Simulation summary

formula; symmetry; functional; remark; computed band gap [eV]
silver copper manganese oxide (AgCuMn2O4); P-6m2; PBEsol; not the ground state; 0.00